First-principles data

Task: estimate the r²SCAN result for a Zn atom (bonded to 4 O; 3.47 Å from the defect) at interstitial H (charge -1; as H on metal; nearest metals Zn at 1.6 Å, Zn at 1.9 Å, In at 2.7 Å, Zn at 2.9 Å and Zn at 2.9 Å) in amorphous In-Zn oxide (In:Zn = 1:3) (remark: not checked against measurements; a learned potential made the glass; usually not the lowest form at this charge; includes a lasting rearrangement of the glass; without the cell's charged background, about 0.2 eV higher per unit of positive charge; with the core hole its sign may differ).
Answer: Zn 1s XPS binding energy shift (initial-state approximation) referenced to the mean of all Zn sites in the defect-free film 0.14 eV and Zn 1s binding energy shift in the initial-state approximation, relative to the same atom without the defect -0.17 eV

Task: estimate the r²SCAN result for a Zn atom (bonded to 3 O and 1 H; to 4 O without the defect; 1.72 Å from the defect) at an O vacancy holding one H (charge +1; as H on metal; the missing O was bonded to 2 Ga and 1 Zn; nearest metals Ga at 1.7 Å, Zn at 1.8 Å, Ga at 2.1 Å, Zn at 3.6 Å and In at 3.6 Å) in amorphous phase of InGaZnO<sub>4</sub> (3 K/ps quench) (remark: not checked against measurements; a learned potential made the glass; includes a lasting rearrangement of the glass; without the cell's charged background, about 0.2 eV higher per unit of positive charge; with the core hole its sign may differ).
Answer: Zn 1s XPS binding energy shift (initial-state approximation) referenced to the mean of all Zn sites in the defect-free film 0.40 eV and Zn 1s binding energy shift in the initial-state approximation, relative to the same atom without the defect 0.82 eV

Q: What does r²SCAN give for a Zn atom (bonded to 5 O; 3.77 Å from the defect) at interstitial H (charge +1; as a hydroxyl; nearest metals In at 2.5 Å, Ga at 2.7 Å, In at 2.7 Å, In at 2.9 Å and Ga at 2.9 Å) in a-In–Ga–Zn–O with cation ratio In:Ga:Zn = 2:1:2 (remark: not checked against measurements; a learned potential made the glass; without the cell's charged background, about 0.2 eV higher per unit of positive charge; with the core hole its sign may differ)?
A: The Zn 1s XPS binding energy shift (initial-state approximation) referenced to the mean of all Zn sites in the defect-free film is 0.48 eV and the Zn 1s binding energy shift in the initial-state approximation, relative to the same atom without the defect is 0.22 eV.

Q: What does r²SCAN give for a Zn atom (bonded to 4 O; 3.50 Å from the defect) at an O vacancy holding one H (charge -1; as H on metal; the missing O was bonded to 1 In and 2 Zn; nearest metals Zn at 1.9 Å, Zn at 1.9 Å, In at 2.5 Å, Zn at 3.0 Å and Ga at 3.1 Å) in a-In–Ga–Zn–O with cation ratio In:Ga:Zn = 1:1:4 (remark: not checked against measurements; a learned potential made the glass; metals trap two of the electrons, and in HSE06 such forms are almost never as stable as charge +1; includes a lasting rearrangement of the glass; without the cell's charged background, about 0.2 eV higher per unit of positive charge; with the core hole its sign may differ)?
A: The Zn 1s XPS binding energy shift (initial-state approximation) referenced to the mean of all Zn sites in the defect-free film is 0.22 eV and the Zn 1s binding energy shift in the initial-state approximation, relative to the same atom without the defect is 0.04 eV.